BaIn2S2Se2 (Cccm)
functional: MACE-MPA-0 (machine-learned potential)
bulk modulus B0: 27 GPa

CaLa3Fe4C4 (I4mm)
functional: PET-OMat-S (machine-learned potential)
bulk modulus B0: 49 GPa